formula; case; functional; remark; DOS within ~0.4 eV of EF [states/eV per atom]
T′-phase La2CuO4; Ca on the Cu site, 1 in every 5 substituted; DFT-r2SCAN; doubtful: a missing or small moment may come from starting with too little spin, or none; 0.079